Calculated properties

r²SCAN predicts that the coincidence interface of Cu(111) with N-terminated wurtzite AlN(000-1) (13:9 heterointerface supercell, azimuthal angle 13.9°, misfit strain of -2.2% and -2.2% accommodated in AlN) (remark: an idealized interface; the clean interface may be only metastable) has a minimum interfacial Cu-Al distance of 2.76 Å and a minimum interfacial Cu-N distance of 1.92 Å.